| Compound | Symmetry | Case | Theory | Remark | Λph at 50% cumulative κph [nm] |
|---|---|---|---|---|---|
| indium gallium zinc oxide | R3m, No. 160 | As_Zn, ordered host, 1×10²⁰ defects per cm³ in charge state +3, at 300 K, within the RTA, excluding free-carrier scattering | HSE06 (partly with r2SCAN force constants) + T-matrix and Boltzmann transport | the same calculation in r2SCAN missed its lab check on dopants that give free carriers; the defect's scattering is probably a little low; the real, disordered material conducts heat much less well | 280 |